Computed values

Compound	Space group	System	Functional	Remark	Surface formation energy [J/m²]
Sc3C	#166	(11-20) surface plane, 9.8 Å thick film	r2SCAN meta-GGA	-	1.56
Fe5Pt2PdNi2	Pmmm	(110) surface, 4.3 Å film	EAM (force field)	-	1.95
AgHg2BSe4	#82	(100) surface plane, 8.6 Å thick film	DFT-LDA	doubtful: it includes the strain energy of another functional's geometry	0.48
Sr3InAlSi2	#44	(010) surface plane, 4.8 Å thick film	DFT-LDA	doubtful: it includes the strain energy of another functional's geometry	0.95
CaSc2Pt3	#123	(110) surface plane, 9.2 Å thick film	HISS	doubtful: it includes the strain energy of another functional's geometry	1.07
Sc2CuGa3	#156	(11-20) surface plane, 10.5 Å thick film	PET-OMAD-S (machine-learned potential)	-	1.49
Rb2KOCl	#63	(110) surface plane, 7.9 Å thick film	DFT (PBEsol)	-	0.23
CsCrTe2	#166	(11-20) surface plane, 4.1 Å thick film	SevenNet-0 (machine-learned potential)	-	0.16